Zn(IO3)Cl [R3, no. 146]
functional: r²SCAN+rVV10
ρ: 3.49 g/cc
decomposition energy ΔE_d (compound minus competing phases): 96 meV per atom
cohesive energy E_c: 2.95 eV per atom

LuCCl [C2/m, no. 12]
functional: DFT (r2SCAN)
mean atomic volume: 19.2 Å³/atom